Simulation summary

Formula & Case & Method & Remark & Result \\
\hline
amorphous SiO$_2$ bearing 4.1 silicon-bound CH$_3$ groups per square nanometer & C atom (in a molecule with no bond to the surface; bonded to N and 2 C; C-N 1.38 Å, C-C 1.40 to 1.41 Å) of intact adsorbed benzotriazole, θ = 0.69 nm⁻² & r2SCAN on r2SCAN+rVV10 geometries & one small patch, and a learned potential made the glass & ground-state Bader charge of C 0.43 e; final-state partial charge on C from Bader analysis, including the charge of the core hole -0.85 e; Bader electrons gained by the adsorbate upon core-hole creation (overestimates the charge transfer) 0.07 \\
Ru(0001) slab with an ordered (2×2) overlayer of O adatoms in threefold hcp positions (¼ monolayer) & C atom (bonded to H and 2 C; one of 4 alike) of intact adsorbed benzotriazole, θ = 0.99 nm⁻² & r2SCAN on r2SCAN+rVV10 geometries & - & ground-state Bader charge of C 0.07 e; final-state partial charge on C from Bader analysis, including the charge of the core hole -1.25 e; Bader electrons gained by the adsorbate upon core-hole creation (overestimates the charge transfer) 0.85; max–min spread in initial-state C 1s chemical shifts among like atoms 0.28 eV \\
bare (111)-oriented iridium surface & C atom (bonded to 2 H, C and Al) of intact adsorbed AlEt3, θ = 0.98 nm⁻² & r2SCAN on r2SCAN+rVV10 geometries & partly dissociated, with a bond stretched by over 18% & ground-state Bader charge of C -0.65 e; final-state partial charge on C from Bader analysis, including the charge of the core hole -1.29 e; Bader electrons gained by the adsorbate upon core-hole creation (overestimates the charge transfer) 0.53 \\
fluorinated monoclinic HfO$_2$($\bar{1}$11) surface (18.3 F/nm²) & C atom (bonded to 2 O and C) of intact adsorbed acetic acid, θ = 0.76 nm⁻² & r2SCAN on r2SCAN+rVV10 geometries & the surface is metastable, as it has a lower form; a bond of the surface opens & ground-state Bader charge of C 1.59 e \\
clean (110)-oriented RuAl surface & C atom (bonded to 2 H and 2 C) of intact adsorbed CpH, θ = 1.00 nm⁻² & r2SCAN on r2SCAN+rVV10 geometries & - & ground-state Bader charge of C -0.02 e; final-state partial charge on C from Bader analysis, including the charge of the core hole -1.09 e; Bader electrons gained by the adsorbate upon core-hole creation (overestimates the charge transfer) 0.66 \\
Mo(110), with half a layer of O in threefold hollows (2×1) & C atom (bonded to 3 H and C) of intact adsorbed MeCHO, coverage 0.89 per nm² & r2SCAN on r2SCAN+rVV10 geometries & - & ground-state Bader charge of C 0.06 e; final-state partial charge on C from Bader analysis, including the charge of the core hole -1.12 e; Bader electrons gained by the adsorbate upon core-hole creation (overestimates the charge transfer) 0.48 \\
clean hexagonal La$_2$O$_3$(0001) & C atom (in C2H3O2; bonded to 2 O and C, and to La of the surface) of reacted acetic acid (split into C2H3O2 (on La) and H (on O)), θ = 0.83 nm⁻² & r2SCAN on r2SCAN+rVV10 geometries & other products may be lower & ground-state Bader charge of C 1.64 e \\
surface-hydroxylated (0001) α-Al$_2$O$_3$ (areal density of bridging OH = 15.3 nm⁻²) & C atom (bonded to 3 H and O; one of 4 alike) of intact adsorbed Sn(OMe)4, θ = 0.73 nm⁻² & r2SCAN on r2SCAN+rVV10 geometries & - & ground-state Bader charge of C 0.55 e; final-state partial charge on C from Bader analysis, including the charge of the core hole -0.56 e; Bader electrons gained by the adsorbate upon core-hole creation (overestimates the charge transfer) 0.09; max–min spread in initial-state C 1s chemical shifts among like atoms 0.21 eV \\